First-principles data

Compound	System	Method	Remark	Result
a free-standing (011) film of 8 cation layers cut from polar orthorhombic (Pca21) Hf0.5Zr0.5O2	polar axis c, Hf and Zr in alternate planes, with 3 H2O taken up on each face and 1 × (H⁺ taken off on the positive face and H⁺ added on the negative face) per 37 Å² cell	r2SCAN+rVV10	not checked against measurements	surface energy per unit area (mean of both faces, relative to the crystal and free H2O at 0 K) -0.11 J/m2; E<sub>form</sub> from bulk monoclinic P21/c and free molecular H<sub>2</sub>O at 0 K 5.7 meV per cation
Pca2_1 ZrO<sub>2</sub> (010) slab in vacuum (6 cation layers)	polar axis c, with 2 HF taken up on each face per 27 Å² cell	one-shot HSE06 on r2SCAN+rVV10 orbitals and geometries	not checked against measurements	surface energy per unit area (mean of both faces, relative to the crystal and free HF at 0 K) -0.82 J/m2; E<sub>form</sub> from bulk monoclinic P21/c and free molecular HF at 0 K -167.7 meV per cation